DFT results

methylated amorphous SiO2 (a model of SiOCH), with 2.8 Si-CH3 and 1.4 OH per nm², reaction O-H* + Ta(NMe2)5 → O-Ta(NMe2)4* + HNMe2 (Ta(NMe2)5 = pentakis(dimethylamido)tantalum), 1.45 nm² cell by r2SCAN+rVV10 (remark: one patch of a glass that a learned potential made; the slab may have a lower form) -> d_TS(H–N) of the bond formed in the reaction 1.33 angstrom, d_TS(Ta–O) of the bond formed in the reaction 3.36 angstrom, O–H separation at the saddle point for the bond that breaks 1.16 angstrom, Ta–N separation at the saddle point for the bond that breaks 2.22 angstrom, lower bound on the magnitude of the imaginary vibrational frequency at the transition state 465 cm^-1, ZPE correction to E_TS (reference: separated reactants) -0.05 eV
bare TiN(100) surface, reaction phenol → OPh* + H* (by O-H scission, with the H going to the surface's N), slab cell with a surface area of 1.16 nm² by r2SCAN+rVV10 -> d_TS(H–N) of the bond formed in the reaction 1.35 angstrom, O–H separation at the saddle point for the bond that breaks 1.19 angstrom, lower bound on the magnitude of the imaginary vibrational frequency at the transition state 1046 cm^-1, ZPE correction to E_TS (reference: separated reactants) -0.12 eV